{"formula": "reaction AlCl3* → AlCl2* + Cl* on Al-terminated θ-CuAl2(001) precovered with 1.1 iPr-amd per nm²", "case": "1.83 nm² cell, iPr-amd: N,N'-diisopropylacetamidinate", "xc": "RPBE//rev-vdW-DF2", "activation barrier from the adsorbed reactant [eV]": 0.27, "energy of the transition state relative to the gas-phase reactant [eV]": -0.59}
{"formula": "the reaction SiH3CH3* → CH3* + SiH3* on Si-terminated TaSi2(10-12) precovered with 11.8 Si per nm²", "case": "1.53 nm² cell", "xc": "rev-vdW-DF2", "remark": "this method missed its lab check on clean surfaces' barriers", "activation barrier from the adsorbed reactant [eV]": 1.55, "reverse activation barrier from the separately adsorbed products [eV]": 2.66, "energy of the transition state relative to the gas-phase reactant [eV]": 1.14}
{"formula": "loss of one H atom from adsorbed CHOH to the surface, forming HCO* and H*, on Al-terminated Ni2Al3(10-11)", "xc": "r²SCAN+rVV10//rev-vdW-DF2", "remark": "the same calculation in rev-vdW-DF2 missed its lab check", "activation barrier from the adsorbed reactant [eV]": 0.71}
{"formula": "dissociation of adsorbed SiH3Cl into adsorbed SiH2Cl and H on the Si-terminated C54-TiSi2(111) surface precovered with 4.4 CH3CH(CH3)O/nm²", "case": "1.36 nm² surface supercell", "xc": "optB88-vdW//rev-vdW-DF2", "remark": "the same calculation in rev-vdW-DF2 missed its lab check on clean surfaces' barriers; the surface itself rearranges; the layer rearranges into a lower form than its reference; an adsorbed state may be short-lived; the layer has a lower arrangement that the search missed; counts from the reactant's rearranged layer; the top may be too high, as its layer is in a higher form than the reactant's; the search may have missed a lower arrangement of the layer", "activation barrier from the adsorbed reactant [eV]": 0.64}
{"formula": "decomposition of adsorbed Ir(CH2CHCH2)(CO)3 to adsorbed Ir(CH2CHCH2)(CO)2 and CO over the iridium (111) surface with 5.6 preadsorbed CO per square nanometer", "case": "1.61 nm² surface supercell", "xc": "RPBE//rev-vdW-DF2", "remark": "a bond is so stretched that an adsorbate may be little more than its pieces; a ligand is bound by another atom than usual; an adsorbed state may be short-lived; the barrier may be far too high, as the path may not begin at the reactant's lowest pose", "activation barrier from the adsorbed reactant [eV]": 1.12}
{"formula": "elementary step Mo(PF3)6* → Mo(PF3)5* + PF3* on the Si-terminated tetragonal MoSi2(112) slab bearing 1.2 N(CH3)2 species per nm²", "case": "1.65 nm² surface supercell", "xc": "RPBE//rev-vdW-DF2", "remark": "the reactant is unbound in this method, so this means little", "activation barrier from the adsorbed reactant [eV]": 1.52}
{"formula": "reaction SiH3N(CH3)2* → N(CH3)2* + SiH3* on Si-terminated CoSi2(111) precovered with 6.3 CH2CHCH2 per nm²", "case": "1.12 nm² surface supercell", "xc": "RPBE//rev-vdW-DF2", "remark": "the surface itself rearranges; the barrier may be too high, as the path starts above the reactants' lowest state; the layer rearranges into a higher form than its reference, and a lower one may exist; the search may have missed a lower arrangement of the layer; the barrier may be too low, as DFT didn't follow the whole path; a lower path may have been missed; the reactant is unbound in this method, so this means little", "activation barrier from the adsorbed reactant [eV]": 8.69}
{"formula": "reaction Cu(C2H5)* → Cu* + C2H5* on Al/Cu-terminated η2-CuAl(001) (axes b < c < a)", "xc": "optB88-vdW//rev-vdW-DF2", "remark": "the same calculation in rev-vdW-DF2 missed its lab check", "activation barrier from the adsorbed reactant [eV]": 0.56}
{"formula": "AlH2(CH3)(ads) → AlH2(ads) + CH3(ads) on Al-terminated ZrAl3-type ZrAl3(110)", "xc": "rev-vdW-DF2", "remark": "this method missed its lab check; the top lies below the separated reactants or products", "activation barrier from the adsorbed reactant [eV]": 0.52, "energy of the transition state relative to the gas-phase reactant [eV]": -1.69}
{"formula": "SiH3Cl(ads) → SiH2Cl(ads) + H(ads) over Cp-precovered (1.9 per nm²) Ni/Si-terminated NiSi(111)", "case": "1.54 nm² surface supercell", "xc": "RPBE//rev-vdW-DF2", "remark": "an adsorbed state may be short-lived; the surface itself rearranges; the reactant is unbound in this method, so this means little", "activation barrier from the adsorbed reactant [eV]": 0.16}
{"formula": "CH3CH2OH* → CH3CH2O* + H* step on ruthenium(0001) carrying 3.1 preadsorbed N,N'-dimethylacetamidinate (Me-amd) ligands per nm²", "case": "1.59 nm² cell, Me-amd: N,N'-dimethylacetamidinate", "xc": "rev-vdW-DF2", "remark": "this method missed its lab check on clean surfaces' barriers", "activation barrier from the adsorbed reactant [eV]": 0.72, "reverse activation barrier from the separately adsorbed products [eV]": 0.93}
{"formula": "surface reaction SiH3N(CH3)2(a) → N(CH3)2(a) + SiH3(a) on Si-terminated NbSi2(10-12) with Nb preadsorbed at 16.9 atoms nm⁻²", "case": "1.53 nm² surface supercell", "xc": "RPBE//rev-vdW-DF2", "remark": "the surface itself rearranges; the layer rearranges into a lower form than its reference; an adsorbed state may be short-lived; it may split as it lands; counts from the reactant's rearranged layer; the layer is metastable; only an estimate, as no saddle converged", "activation barrier from the adsorbed reactant [eV]": 0.51}